Simulation summary

When thermal ALD of Ir on Ir(100) from Ir(CH2CHCH2)3, then O2 (doses: 10 Pa for 2 s then 100 Pa for 10 s, with 5 s purges) is calculated with a mean-field microkinetic model on rev-vdW-DF2 (worse than guessing on published processes) (remark: this model missed its lab check; the model has no sink for the precursor's carbon, so any that stays limits growth; etching; that may be false, as this functional puts deposition too far uphill; the outcome rests on a by-product's vapour pressure, which is very unsure; etching may be this functional's error), the net growth per cycle of iridium at a deposition temperature of 400 °C is -5.5 atoms/nm².